Computed values

formula; space group; case; method; remark; result
monoclinic CaGe2O5; -; zinc-on-germanium substitution (ZnGe) (6-fold site), 1 of 8 replaced; r2SCAN+D3(BJ)-ATM; -; substitutional energy 4.6 eV
YNpSb2; P4/mmm, tetragonal; -; DFT-LDA; -; "D(E) averaged from about 0.4 eV below to about 0.4 eV above E_F 2.032 states/eV per atom; spin polarization near E_F 90.04 %; maximum site-projected spin moment 3.716 Bohr magnetons"
SrRuIr2Ga4; R-3m, rhombohedral; barium-on-strontium substitution (BaSr), 1 of 4 replaced; DFT-LDA; doubtful: it includes the strain energy of another functional's geometry; substitutional energy 0.4 eV
VWMoGe6(100) slab; Fmm2, orthorhombic; film 4.6 angstroms in thickness; r2SCAN+rVV10; -; vacuum work function 4.6 eV
Ti2RuFe2IrGa2; P-4m2, tetragonal; -; OFR2; -; "D(E) averaged from about 0.4 eV below to about 0.4 eV above E_F 0.716 states/eV per atom; spin polarization near E_F -29.48 %; maximum site-projected spin moment 0.410 Bohr magnetons"
Ca2Ag3AuSi2S8; P2, monoclinic; -; DFT (PBEsol); -; computed band gap 1.1 eV
cubic PdSe2; -; zinc-on-palladium substitution (ZnPd), 1 of 8 replaced; r2SCAN meta-GGA; -; "lattice constant a 6.251 Å; average of the 6 shortest interatomic distances from the doping site 2.674 Å; relative change in mean atomic volume 0.694 %"
Y3Pd2Ga3Ge(10-10) slab; P-62m, hexagonal; film 12.7 angstroms in thickness; r2SCAN meta-GGA; -; D(E) averaged from about 0.2 eV below to about 0.2 eV above E_F 0.455 states/eV per atom
LaLuRh5B4; Fmm2, orthorhombic; -; HSE06 hybrid DFT; doubtful: it includes the strain energy of another functional's geometry; formation energy -0.9 eV atom⁻¹
YPt2Ge2; Cmme, orthorhombic; zinc-on-germanium substitution (ZnGe) (4-fold site), 1 of 12 replaced; DFT (PBEsol); -; "lattice constant a 5.899 Å; b 5.987 Å; cell parameter along the c axis 10.23 Å; average of the 4 shortest interatomic distances from the doping site 2.535 Å; relative change in mean atomic volume -0.203 %"
Ca4PoTe3; Pm-3m, cubic; -; GAM; -; volume per atom 35 Å³/atom
BaCaCdAs2; Cmc21; -; PET-OMat-S (machine-learned potential); -; "Hill-averaged shear modulus G_H 25.37 GPa; E_Hill 62.77 GPa; Poisson's ratio (Voigt–Reuss–Hill average) 0.237; isotropic aggregate V_P 3.826 km/s; polycrystalline transverse sound velocity 2.247 km/s; Θ_D (elastic) 241.2 K"
Cu5Al4; I4/mmm; Ni substituting for Cu (next to 4 Al and 8 Cu), 1 in 15; DFT (PBEsol); -; substitutional energy -0.7 eV
Fe2Ir3Zn; P4/mmm; (110) surface, 5.7 Å film; DFT (PBEsol); -; surface energy per unit area 2.9 J/m²
ZrTiPd; P4/mmm, tetragonal; -; r2SCAN meta-GGA; -; "lattice constant a 3.189 Å; cell parameter along the c axis 10.63 Å"
Y7Pd2Se2; Imm2; -; DFT (PBEsol); -; D(E) averaged from about 0.4 eV below to about 0.4 eV above E_F 0.924 states/eV per atom
LiAuC2(11-20) slab; P-6m2, hexagonal; film 5.6 angstroms in thickness; DFT-LDA; -; electron affinity 4.4 eV
NaTl2AlF6(110) slab; Fm-3m, cubic; film 5.9 angstroms in thickness; DFT (PBEsol); -; ionization potential (IP) 6.9 eV
In4Al2N5P; P3m1; O substituting for N (site 5 of 5), 1 in 15; DFT-LDA; -; computed energy gap between occupied and unoccupied states 0.000 eV
Zr3NbBi; -; (001)-oriented slab, thickness t ≈ 11 Å (ordered-cell indices), Sn substitution at the outermost Bi sites; DFT (PBEsol); -; D(E) averaged from about 0.2 eV below to about 0.2 eV above E_F 1.479 states/eV per atom
Ag6Cu(11-20) slab; R-3m, rhombohedral; film 7.1 angstroms in thickness; DFT (PBEsol); -; vacuum work function 4.3 eV
Ca3PbGe2O8; C2; -; SevenNet-0 (machine-learned potential); doubtful: the cell and its end members may not have kept one structure; alloy formation enthalpy from the Fddd parent compounds Ca2GeO4 and Pb2GeO4 6.921 meV/atom
Co3Zn; R-3m, rhombohedral; -; HISS; -; computed band gap 0.0 eV
MgPtPdAl(110) slab; F-43m, cubic; film 4.4 angstroms in thickness; HISS; -; computed band gap 0.0 eV
CdZn3S2Te2; P3m1; (11-20) surface, 8.3 Å film; DFT (PBEsol); -; surface energy per unit area 0.3 J/m²
KLaS2(11-20) slab; R-3m, rhombohedral; film 10.6 angstroms in thickness; DFT (PBEsol); -; ionization potential (IP) 4.3 eV
HgS; P42/mnm; neutral S vacancy, 32-atom cell, Hg-rich; DFT (PBEsol); -; E_f 1.0 eV
ScNbO4(110) slab; C2/m, monoclinic; film 11.1 angstroms in thickness; r2SCAN+D3(BJ); -; surface energy per unit area 0.9 J/m²
Ni3Sb; Pm-3m; -; DFT-LDA; -; "D(E) averaged from about 0.2 eV below to about 0.2 eV above E_F 0.909 states/eV per atom; average Fermi velocity 2.686 10⁵ m/s"
Au4Cu(100) slab; I4/m, tetragonal; film 12.8 angstroms in thickness; DFT (PBEsol); -; "mean distance to the closest neighbouring atom 2.722 Å; separation of the film's two opposite outermost atomic planes 11.99 Å; shortest nearest-neighbor distance 2.650 Å"
ScRh2Pt; P4/mmm, tetragonal; zirconium-on-scandium substitution (ZrSc), 1 of 8 replaced; r2SCAN meta-GGA; -; D(E) averaged from about 0.4 eV below to about 0.4 eV above E_F 0.800 states/eV per atom
LaYNi4Ga2; P-6m2, hexagonal; -; DFT (PBEsol); -; D(E) averaged from about 0.4 eV below to about 0.4 eV above E_F 0.630 states/eV per atom